First-principles data

At the r2SCAN level, Ca2Ga3Al4Ge (P-4m2) shows a Ga 4s electron count per atom (filled states) of 1.1, an EF-referenced center of mass of the occupied Ga 4s partial DOS of -6.99 eV, a Ga 4p electron count per atom (filled states) of 2.6, an EF-referenced center of mass of the occupied Ga 4p partial DOS of -3.28 eV, an Al 3p electron count per atom (filled states) of 2.2 and an EF-referenced center of mass of the occupied Al 3p partial DOS of -4.08 eV.
According to r2SCAN+U, CoAc2TlO6 (P4mm, #99) has an Ac 6d electron count per atom (filled states) of 1.1, a barycentre of the filled part of the Ac 6d band referenced to the valence band edge Ev of -2.84 eV, an Ac 5f electron count per atom (filled states) of 0.4, a barycentre of the filled part of the Ac 5f band referenced to the valence band edge Ev of -2.65 eV, an O 2p electron count per atom (filled states) of 4.8 and a barycentre of the filled part of the O 2p band referenced to the valence band edge Ev of -2.29 eV.
At the r2SCAN+rVV10 level, pilsenite (Bi4Te3) (R-3m) shows a Te 5p electron count per atom (filled states) of 4.3 and an EF-referenced center of mass of the occupied Te 5p partial DOS of -3.12 eV.
According to r2SCAN+rVV10, C12H15NO6 (P21, #4) has a N 2p electron count per atom (filled states) of 3.7 and a barycentre of the filled part of the N 2p band referenced to the valence band edge Ev of -5.04 eV.
According to r2SCAN, TaRh5Zn4 (P4/mmm) has a Ta 5d electron count per atom (filled states) of 3.8, an EF-referenced center of mass of the occupied Ta 5d partial DOS of -4.01 eV, a Rh 4d electron count per atom (filled states) of 8.6, an EF-referenced center of mass of the occupied Rh 4d partial DOS of -2.56 eV, a Zn 3d electron count per atom (filled states) of 10 and an EF-referenced center of mass of the occupied Zn 3d partial DOS of -6.94 eV.
At the r2SCAN level, Mn5SrAs3 (Cmcm, #63) shows a Mn 3d electron count per atom (filled states) of 5.7, an EF-referenced center of mass of the occupied Mn 3d partial DOS of -3.21 eV, an As 4s electron count per atom (filled states) of 1.7, an EF-referenced center of mass of the occupied As 4s partial DOS of -12.30 eV, an As 4p electron count per atom (filled states) of 4.3 and an EF-referenced center of mass of the occupied As 4p partial DOS of -4.33 eV.
At the r2SCAN level, BeCdSe2 (I-42d, #122) shows a Cd 4d electron count per atom (filled states) of 10, a barycentre of the filled part of the Cd 4d band referenced to the valence band edge Ev of -7.90 eV, a Se 4p electron count per atom (filled states) of 4.8 and a barycentre of the filled part of the Se 4p band referenced to the valence band edge Ev of -2.29 eV.
According to r2SCAN, Ca3Ni6Sn5 (Immm) has a Ni 3d electron count per atom (filled states) of 9.0, an EF-referenced center of mass of the occupied Ni 3d partial DOS of -1.79 eV, a Sn 5s electron count per atom (filled states) of 1.6, an EF-referenced center of mass of the occupied Sn 5s partial DOS of -7.76 eV, a Sn 5p electron count per atom (filled states) of 3.2 and an EF-referenced center of mass of the occupied Sn 5p partial DOS of -3.03 eV.
At the r2SCAN level, Ta3Zr3N (Fd-3m, #227) shows a Zr 4d electron count per atom (filled states) of 2.9, an EF-referenced center of mass of the occupied Zr 4d partial DOS of -1.80 eV, a Ta 5d electron count per atom (filled states) of 4.1, an EF-referenced center of mass of the occupied Ta 5d partial DOS of -1.63 eV, a N 2p electron count per atom (filled states) of 4.1 and an EF-referenced center of mass of the occupied N 2p partial DOS of -4.09 eV.
According to r2SCAN, Ni2SmSi2 (I4/mmm, #139) has a Sm 5d electron count per atom (filled states) of 2.4, an EF-referenced center of mass of the occupied Sm 5d partial DOS of -2.82 eV, a Ni 3d electron count per atom (filled states) of 8.9, an EF-referenced center of mass of the occupied Ni 3d partial DOS of -2.27 eV, a Si 3p electron count per atom (filled states) of 3.0 and an EF-referenced center of mass of the occupied Si 3p partial DOS of -3.48 eV.
At the r2SCAN+rVV10 level, C6H8Ag5N3O11S2 (C2/m, #12) shows a N 2p electron count per atom (filled states) of 3.5, a barycentre of the filled part of the N 2p band referenced to the valence band edge Ev of -6.74 eV, a H 1s electron count per atom (filled states) of 0.5, a barycentre of the filled part of the H 1s band referenced to the valence band edge Ev of -7.18 eV, a S 3p electron count per atom (filled states) of 1.3 and a barycentre of the filled part of the S 3p band referenced to the valence band edge Ev of -7.66 eV.
At the r2SCAN+rVV10 level, C12H8O2S (P21, #4) shows a C 2p electron count per atom (filled states) of 2.7, a barycentre of the filled part of the C 2p band referenced to the valence band edge Ev of -4.69 eV, a H 1s electron count per atom (filled states) of 0.7, a barycentre of the filled part of the H 1s band referenced to the valence band edge Ev of -5.79 eV, an O 2p electron count per atom (filled states) of 4.4 and a barycentre of the filled part of the O 2p band referenced to the valence band edge Ev of -3.90 eV.
According to r2SCAN, PdRuNb14 (Cmmm, #65) has a Nb 4d electron count per atom (filled states) of 4.2, an EF-referenced center of mass of the occupied Nb 4d partial DOS of -1.84 eV, a Ru 4d electron count per atom (filled states) of 7.2, an EF-referenced center of mass of the occupied Ru 4d partial DOS of -2.79 eV, a Pd 4d electron count per atom (filled states) of 9.1 and an EF-referenced center of mass of the occupied Pd 4d partial DOS of -4.12 eV.
According to r2SCAN, PrCo2In (Pmma) has an In 5p electron count per atom (filled states) of 2.3 and an EF-referenced center of mass of the occupied In 5p partial DOS of -2.35 eV.
According to r2SCAN+rVV10, Pb2BaCl6 (P-31m, #162) has a Ba 5p electron count per atom (filled states) of 6.0, a barycentre of the filled part of the Ba 5p band referenced to the valence band edge Ev of -11.23 eV, a Pb 6s electron count per atom (filled states) of 2.0, a barycentre of the filled part of the Pb 6s band referenced to the valence band edge Ev of -5.78 eV, a Pb 6p electron count per atom (filled states) of 1.2 and a Cl 3p electron count per atom (filled states) of 5.6.
According to r2SCAN, Ti3NbMn (C2/m) has a Ti 3d electron count per atom (filled states) of 2.9, an EF-referenced center of mass of the occupied Ti 3d partial DOS of -1.59 eV, a Nb 4d electron count per atom (filled states) of 4.5, an EF-referenced center of mass of the occupied Nb 4d partial DOS of -1.72 eV, a Mn 3d electron count per atom (filled states) of 6.0 and an EF-referenced center of mass of the occupied Mn 3d partial DOS of -1.52 eV.
According to r2SCAN, TaNi14Zn (P4/mmm) has a Ta 5d electron count per atom (filled states) of 4.2, an EF-referenced center of mass of the occupied Ta 5d partial DOS of -3.57 eV, a Ni 3d electron count per atom (filled states) of 8.8, an EF-referenced center of mass of the occupied Ni 3d partial DOS of -2.20 eV, a Zn 3d electron count per atom (filled states) of 10 and an EF-referenced center of mass of the occupied Zn 3d partial DOS of -7.29 eV.
According to r2SCAN+rVV10, (NH4)3P3O6N3H3·H2O (P21, #4) has a H 1s electron count per atom (filled states) of 0.4 and a barycentre of the filled part of the H 1s band referenced to the valence band edge Ev of -7.15 eV.
At the r2SCAN level, Y5Al2Sb (I4/mcm) shows a Sb 5p electron count per atom (filled states) of 3.8 and an EF-referenced center of mass of the occupied Sb 5p partial DOS of -3.16 eV.
At the r2SCAN level, ZrNbSb (Pnma) shows a Zr 4d electron count per atom (filled states) of 3.2, an EF-referenced center of mass of the occupied Zr 4d partial DOS of -2.30 eV, a Nb 4d electron count per atom (filled states) of 4.5, an EF-referenced center of mass of the occupied Nb 4d partial DOS of -2.24 eV, a Sb 5s electron count per atom (filled states) of 1.4 and an EF-referenced center of mass of the occupied Sb 5s partial DOS of -10.78 eV.
According to r2SCAN, ZnAu3Ca2Ge4 (P-4m2, #115) has an Au 5d electron count per atom (filled states) of 9.6, an EF-referenced center of mass of the occupied Au 5d partial DOS of -5.30 eV, a Zn 3d electron count per atom (filled states) of 10, an EF-referenced center of mass of the occupied Zn 3d partial DOS of -7.59 eV, a Ge 4s electron count per atom (filled states) of 1.7 and an EF-referenced center of mass of the occupied Ge 4s partial DOS of -8.58 eV.
At the r2SCAN level, Nb4KO6 (P4/mmm, #123) shows a K 3p electron count per atom (filled states) of 6.0, an EF-referenced center of mass of the occupied K 3p partial DOS of -13.95 eV, a Nb 4d electron count per atom (filled states) of 3.3, an EF-referenced center of mass of the occupied Nb 4d partial DOS of -3.68 eV, an O 2p electron count per atom (filled states) of 4.9 and an EF-referenced center of mass of the occupied O 2p partial DOS of -5.49 eV.
According to r2SCAN+rVV10, CsUSe2F (P21/m) has a Cs 5p electron count per atom (filled states) of 6.0, a barycentre of the filled part of the Cs 5p band referenced to the valence band edge Ev of -8.55 eV, a U 6d electron count per atom (filled states) of 1.8, a barycentre of the filled part of the U 6d band referenced to the valence band edge Ev of -3.24 eV, a U 5f electron count per atom (filled states) of 2.8 and a barycentre of the filled part of the U 5f band referenced to the valence band edge Ev of -0.94 eV.
At the r2SCAN+rVV10 level, N3H9WS4 (Pnma, #62) shows a S 3p electron count per atom (filled states) of 4.6 and a barycentre of the filled part of the S 3p band referenced to the valence band edge Ev of -1.93 eV.